DFT results

When Br bound to the Al vacancy in PtAl2 (space group Fm-3m) (Br next to 4 Pt and 6 Al) is calculated with r²SCAN, the net Bader charge of bromine is -0.38 e and the Bader atomic volume of bromine is 21.5 Å3.
We ran r²SCAN on Br trapped at a vacancy of Al in AuAl2 (space group Fm-3m) (Br next to 4 Au and 6 Al) and found that its net Bader charge of bromine is -0.42 e and its Bader atomic volume of bromine is 23.4 Å3.